DFT-PBEsol gives the (10-10) surface of 1T-RhTe2 (P-3m1) (6.8 Å film) (remark: doubtful) a density of electronic states g(E) within roughly 0.2 eV on either side of the Fermi level of 0.415 states/eV per atom.